HSE06 gives NaBaTaReO6 [P42/mmc, No. 131] a computed smallest valence-to-conduction band separation at the same k-point of 2.50 eV, a volumetric mass density of 8.17 g cm⁻³ and a ΔE vs. competing phases of 22 meV/atom.

r2SCAN+rVV10 predicts that Ba4ZrTi3(BO3)8 [R-3c] has a volumetric mass density of 4.29 g cm⁻³, a ΔE vs. competing phases of 10 meV/atom and an E_coh per atom of 6.83 eV/atom.

r2SCAN+rVV10 predicts that VSeS [P63mc, No. 186] (remark: the magnetic order is undecided) has a largest atomic magnetic moment of 0.95 μ_B, a magnetic polarization J of 0.00 T and an energy change from FM to the most stable non-FM ordering of -1 meV per magnetic atom.

r2SCAN+rVV10 predicts that Ag2InAs [Amm2] has a computed energy gap of 0.0 eV.

r2SCAN+U+rVV10 predicts that ReF4 [Cmce, No. 64] has an energy change from FM to the most stable non-FM ordering of -62.1 meV per magnetic atom.

PBEsol gives a (312)-oriented MoCrRu4ZnAl surface [P4/mmm, No. 123] a work function Φ of 4.5 eV.

r2SCAN gives Y6B [Cmcm, No. 63] a formation energy of -0.1 eV/atom.

r2SCAN gives NaCu(SO4)F [C2/c, No. 15] a largest atomic magnetic moment of 0.72 μ_B, a magnetic polarization J of 0.00 T and an energy change from FM to the most stable non-FM ordering of -25 meV per magnetic atom.

r2SCAN predicts that Sr2TaP2 [Ibam, No. 72] has a volumetric mass density of 5.35 g cm⁻³, a ΔE vs. competing phases of 224 meV/atom, an E_coh per atom of 4.58 eV/atom and a total density of states (TDOS) at EF of 0.62 per eV per atom.

r2SCAN predicts that Mo6Fe5BeB6 [Pmn21, No. 31] has a bulk modulus B0 of 265 GPa.

r2SCAN gives Ti7CrAl24 [P4/mmm, No. 123] a formation energy of -0.4 eV/atom.

PET-MAD, harmonic, on a structure that the potential relaxed and DFT didn't gives HfGeAs2 [P21/m, No. 11] a MLIP-predicted lowest ω_opt(Γ) (< 0 if imaginary) of -6 cm^-1, a maximum phonon frequency at Γ from a machine-learned interatomic potential (no NAC) of 313 cm^-1, a phonon ω_min over cell-doubling q (ML potential, < 0 if imaginary) of -6 cm^-1 and a phonon ω_max (MLIP) of 313 cm^-1.

r2SCAN gives Ni2Pd3Cu3 [P4mm, No. 99] a bulk modulus B0 of 181 GPa.

r2SCAN predicts that CoNi8 [Cmcm, No. 63] has a volumetric mass density of 9.18 g cm⁻³, a ΔE vs. competing phases of 43 meV/atom, an E_coh per atom of 4.62 eV/atom and a total density of states (TDOS) at EF of 1.10 per eV per atom.

r2SCAN predicts that Cs3NaRu2O8 [P-3m1, No. 164] has a largest atomic magnetic moment of 0.78 μ_B, a magnetic polarization J of 0.00 T and an energy change from FM to the most stable non-FM ordering of -3 meV per magnetic atom.

r2SCAN+U gives V4O4(PO4)F [P4/n] a stabilization energy of the best altermagnetic state over the best non-altermagnetic state of -4.3 meV per magnetic atom.

r2SCAN gives PaOs3B [Pm-3m, No. 221] (remark: metallic, and in good metals electrons carry most of the heat) a Debye sound velocity of 3.14 km s⁻¹, a longitudinal sound velocity along the fastest direction of 5.54 km s⁻¹, a minimum sound velocity over all directions of 2.53 km s⁻¹, a polycrystalline specific acoustic impedance ρv_L of 93.3 MRayl and a Cahill–Watson–Pohl κL,min at room temperature of 0.89 W/m·K.

r2SCAN predicts that Fe2ZrO4 [I-4] (remark: not an altermagnet) has a current spin polarization along the optimal direction of 0.00 %, a maximum altermagnetic splitting ΔE_max of 0.00 eV and an average altermagnetic spin splitting of 0.000 eV.

r2SCAN predicts that Nb2InSn [Imm2, No. 44] has an average volume per atom of 21 Å3/atom.

r2SCAN+U gives MgFeInO4 [R3m, No. 160] a net magnetization of 0.0 μB/atom.

r2SCAN predicts that Y3Rh2Sb3 [R-3m, No. 166] has a volumetric mass density of 7.30 g cm⁻³, an E_coh per atom of 4.94 eV/atom and a total density of states (TDOS) at EF of 0.428 per eV per atom.

r2SCAN gives Mg2PtAs [P63/mmc, No. 194] a formation energy of -0.5 eV/atom.

r2SCAN+rVV10 predicts that Au6AlP3 [P-1, No. 2] has a volumetric mass density of 12.04 g cm⁻³, a ΔE vs. competing phases of 66 meV/atom, an E_coh per atom of 3.85 eV/atom and a total density of states (TDOS) at EF of 0.18 per eV per atom.

r2SCAN predicts that MgNb2N4 [P41212] has a computed smallest valence-to-conduction band separation at the same k-point of 1.21 eV.